Simulation summary

compound; space group; case; functional; remark; surface energy [J/m2]
ordered GeTe0.5Se0.5(11-20) surface; R3m; 10.1 Å thick; PBE; doubtful: it includes the strain energy of another functional's geometry; 0.29